DFT results

compound & case & method & length of the new Hf-F bond in the product [Å] \\
\hline
hydroxyl-terminated m-HfO$_{2}$($\bar{1}$11) with 2.3 terminal and 2.3 bridging OH groups per nm² & etch step *Hf + *OH + HF(g) + HF(g) → *Hf-F + HF(g) + H2O(g) (HF turning OH into H2O, with a second HF as the proton's relay), 1.31 nm² cell & r²SCAN+rVV10 & 1.93 \\